DFT results

According to r²SCAN, the (110) surface plane of full-Heusler Ru2SnZr has an electron work function of 4.1 eV.
At the r²SCAN ΔSCF with a full core hole level, F–Si–O–Si(NH)–Cl dimers at +2% strain shows a ΔEB(O 1s) of -0.59 eV and a Si(2p) core-electron binding energy shift at the left atom of 1.84 eV.
At the r²SCAN level, GeLaPdSi2 (I4mm, #107) shows a net magnetization of 0.0 μ_B/atom.
At the r²SCAN level, TiP-type AsHf shows an average volume per atom of 20 Å3/atom.
According to r²SCAN+rVV10, Rb2Yb5Si12 (P-4m2) has a calculated density of 5.71 g/cm^3, a decomposition energy (negative if stable) of 45 meV per atom, an E_coh of 4.17 eV atom⁻¹ and a density of states at the Fermi energy of 0.34 per eV per atom.
At the r²SCAN+rVV10 level, Cl2Co (P-3m1, #164) shows a net magnetization of 0.0 μ_B/atom.
At the r²SCAN level, Rh3Ga4 (R-3m) shows a net magnetization of 0.0 μ_B/atom.
According to r²SCAN, B2BaHfO6 (R-3c, #167) has a calculated density of 5.53 g/cm^3, a decomposition energy (negative if stable) of -40 meV per atom and an E_coh of 6.99 eV atom⁻¹.
According to r²SCAN+rVV10, Sr2PCl (Fd-3m) has an average volume per atom of 30 Å3/atom.
At the r²SCAN level, the (11-20) surface plane of Al2Ni2Si (P3m1, #156) (remark: on (11−20), nearest to Ni) shows a dissociative adsorption barrier of gas-phase H2 (r2SCAN) of 0.09 eV, a DFT-r2SCAN reaction barrier for H2 dissociation from the adsorbed molecular precursor of 0.01 eV and a final-state energy for H2 dissociation onto adjacent sites (r2SCAN) of -0.74 eV.
According to PBEsol, Ba2MgZn2 (P4/mbm, #127) has a net magnetization of 0.0 μ_B/atom.
At the r²SCAN level, the (0001) surface plane of GeIr3La2 (R-3m, #166) shows a γ_surf of 1.2 J m⁻².